Simulation summary

When O on N's site next to P on Si's site in beta-Si3N4 in P63/m (charge -2, C1 symmetry, atom: the defect's O, with 2 Si as neighbours) is calculated with r²SCAN, the Si–O–Si valence angle is 132 deg.
When a pair made of a substitutional tellurium dopant and oxygen at an interstitial site in diamond cubic elemental silicon (charge +1, Cs symmetry, atom: the defect's O, with 2 Si as neighbours) is calculated with r²SCAN, the Si–O–Si valence angle is 159 deg.